## H loss from N(CH3)2* to give CH3NCH2* and H* on the Si-terminated (10-12) facet of NbSi2 already carrying 5.9 N adatoms per nm², simulation cell of 1.53 nm² in the surface plane
harmonic transition-state theory on optB88-vdW//rev-vdW-DF2 results
remark: the same calculation in rev-vdW-DF2 missed its lab check on clean surfaces' barriers; the surface itself rearranges; the layer rearranges into a lower form than its reference; the layer has a lower arrangement that the search missed; the barrier may be too low, as DFT didn't follow the whole path
log10 kb (s⁻¹ per site, unit coverages) at 300 °C: 3.5

## reaction CH3C(C)C(C)CH3* → 2 CH3CC* on Ru/Si-terminated CsCl-type RuSi(110) precovered with 14.4 Si per nm², simulation cell of 0.97 nm² in the surface plane
harmonic transition-state theory on r2SCAN+rVV10//rev-vdW-DF2 results
remark: the same calculation in rev-vdW-DF2 missed its lab check on clean surfaces' barriers; the surface itself rearranges; the barrier may be too low, as DFT didn't follow the whole path
log10 kb (s⁻¹ per site, unit coverages) at 300 °C: -2.8

## SiH3CH3* → CH3* + SiH3* on I-precovered, Si-terminated Mo3Si(110) (5.9 I/nm²), simulation cell of 1.35 nm² in the surface plane
harmonic transition-state theory on optB88-vdW//rev-vdW-DF2 results
remark: the same calculation in rev-vdW-DF2 missed its lab check on clean surfaces' barriers; an adsorbed state may be short-lived; the layer rearranges into a higher form than its reference, and a lower one may exist
log10 kb (s⁻¹ per site, unit coverages) at 300 °C: 10.0

## POF3(ads) → PF2O(ads) + F(ads) on the Rh(100) surface
harmonic transition-state theory on RPBE//rev-vdW-DF2 results
log10 kb (s⁻¹ per site, unit coverages) at 300 °C: 3.8
base-10 logarithm of the reactive sticking coefficient at 300 °C: -7.8

## reaction Ru(PhEt)* + O* → Ru(cyclo[C(CHCH3)CHCHCHCHCH])* + OH* on Ru(10-11), PhEt: ethylbenzene
harmonic transition-state theory on RPBE//rev-vdW-DF2 results
remark: an adsorbate's ring lies on the surface, and has nearly left its metal; the barrier may be too low, as DFT didn't follow the whole path
log10 kb (s⁻¹ per site, unit coverages) at 300 °C: 7.6

## Cl stripping from SiCl3N(C(CH3)(NCH(CH3)2))(CH(CH3)2)* to SiCl2N(C(CH3)(NCH(CH3)2))(CH(CH3)2)* + Cl* on NiSi(010) with Ni/Si termination (axes b < a < c)
harmonic transition-state theory on r2SCAN+rVV10//rev-vdW-DF2 results
remark: the same calculation in rev-vdW-DF2 missed its lab check on barriers
log10 kb (s⁻¹ per site, unit coverages) at 300 °C: -6.5
base-10 logarithm of the reactive sticking coefficient at 300 °C: 0.0

## the reaction SiH2Cl2* → SiHCl2* + H* on Si-terminated C54-TiSi2(111) precovered with 4.4 CH3CH(CH3)O per nm², 1.36 nm² cell
harmonic transition-state theory on r2SCAN+rVV10//rev-vdW-DF2 results
remark: the same calculation in rev-vdW-DF2 missed its lab check on clean surfaces' barriers; the surface itself rearranges; the layer rearranges into a higher form than its reference, and a lower one may exist; an adsorbed state may be short-lived; the layer has a lower arrangement that the search missed; counts from the reactant's rearranged layer; the top may be too high, as its layer is in a higher form than the reactant's; the search may have missed a lower arrangement of the layer; getting through the layer probably has a higher barrier
log10 kb (s⁻¹ per site, unit coverages) at 300 °C: 7.1

## elementary step CH3OH* → CH2OH* + H* on CO-covered Mo(321) with 9.0 preadsorbed CO per nm², simulation cell of 1.11 nm² in the surface plane
harmonic transition-state theory on rev-vdW-DF2 results
remark: this method missed its lab check on clean surfaces' barriers; the layer rearranges into a higher form than its reference, and a lower one may exist; the layer has a lower arrangement that the search missed; the search may have missed a lower arrangement of the layer
log10 kb (s⁻¹ per site, unit coverages) at 300 °C: 4.5